Simulation summary

AM05 gives the (001) surface of rock-salt MgS (space group Fm-3m) (10.4 Å film) an electron affinity (EA) of 2.59 eV.

GGA-PBE predicts that the (11$\bar{2}$0) CuPt-ordered AsIn$_{2}$P surface (space group R3m, rhombohedral) (6.3 Å thick) has an electron affinity (EA) of 4.54 eV.

PBE+D3(BJ) gives a 2D sheet of monoclinic BiSb$_{3}$Se$_{2}$Te$_{4}$ (space group Cm, monoclinic) (2-layer slab) an electron affinity (EA) of 4.45 eV.

r²SCAN predicts that a 2D sheet of MoS$_{2}$ (moly disulfide) has an electron affinity (EA) of 4.39 eV.

WC predicts that the (11$\bar{2}$0) rhombohedral C$_{2}$SiTi surface (space group R3m, rhombohedral) (9.6 Å thick) has an electron affinity (EA) of 3.51 eV.

rSCAN gives a 2D sheet of Mo$_{2}$S$_{4}$Se$_{2}$W an electron affinity (EA) of 4.00 eV.

HSE predicts that the (11$\bar{2}$0) trigonal strontium cadmium tin hydride SrCdSnH$_{2}$ surface (space group P3m1, trigonal) (7.1 Å thick) has an electron affinity (EA) of 3.52 eV.

HSE gives a 2D sheet of Janus SSeSn (space group P3m1, trigonal) (2-layer slab) (remark: doubtful) an electron affinity (EA) of 5.38 eV.

GGA-PBEsol gives the (010) surface of CuGaSSe (space group Cc) (11.5 Å film) an electron affinity (EA) of 4.19 eV.

GGA-PBE gives the (110) zinc-blende gallium mononitride surface (space group F$\bar{4}$3m, cubic) (11.3 Å thick) an electron affinity (EA) of 4.32 eV. Experiment gives GaN (P63mc) an electron affinity of 4.11 eV (n-type).

r²SCAN gives the (11-20) surface of wurtzite AlP (space group P63mc) (15.5 Å film) an electron affinity (EA) of 3.74 eV.

GGA-PBEsol predicts that a 2D sheet of Al$_{3}$Ga$_{5}$S$_{4}$Se$_{2}$Te$_{2}$ (remark: doubtful) has an electron affinity (EA) of 3.94 eV.

HSE predicts that a 2D sheet of hexagonal GeC (germanium carbide) (space group P6$_{3}$/mmc, hexagonal) (2-layer slab) has an electron affinity (EA) of 3.53 eV.

PBE+D3(BJ) predicts that a sheet of In2SeS (space group P3m1) (1 layer) (remark: doubtful) has an electron affinity (EA) of 4.54 eV.

r²SCAN+rVV10 gives a 2D sheet of 2H-stannic sulfide (2-layer slab) an electron affinity (EA) of 5.19 eV. When SnS2 (P-3m1) is measured, the electron affinity is 4.16 eV (single crystal, 300 K, slight surface contamination, possible band bending, XPS and IPES).

GGA-PBE gives the (001) monoclinic zinc tungsten oxide surface (5.0 Å thick) an electron affinity (EA) of 3.94 eV.

PBE+U predicts that a sheet of CoNiBr4 (space group C2/m) (2 layers) has an electron affinity (EA) of 4.54 eV.

GGA-PBEsol gives the (001) face of tetragonal HfGeO$_{4}$ (hafnium germanate) (space group I4$_{1}$/a, tetragonal) (10.5 Å thick) an electron affinity (EA) of 3.85 eV.

GGA-PBE predicts that the (10$\bar{1}$0) wurtzite aluminium arsenide surface (space group P6$_{3}$mc, hexagonal) (3.5 Å thick) has an electron affinity (EA) of 3.23 eV. As measured, AlAs (F-43m) has an electron affinity of 3.5 eV (approximate value).

HSE06@PBE gives the (010) surface of SnGe2SeTe2 (space group Cm) (6.3 Å film) an electron affinity (EA) of 4.05 eV.

GGA-PBEsol predicts that the (001) monoclinic Al$_{2}$O$_{7}$Si$_{2}$ surface (space group C2/c, monoclinic) (13.2 Å thick) has an electron affinity (EA) of 2.11 eV.

GGA-PBE predicts that the (11-20) surface of ScAlCTe (space group R3m) (15.2 Å film) has an electron affinity (EA) of 4.02 eV.

HSE06@PBE predicts that the (100) face of tetragonal KMgBi intermetallic (space group P4/nmm, tetragonal) (12.2 Å thick) has an electron affinity (EA) of 2.93 eV.

GGA-PBEsol gives the (010) monoclinic NSeTa surface (space group P2$_{1}$/c, monoclinic) (8.6 Å thick) an electron affinity (EA) of 5.87 eV.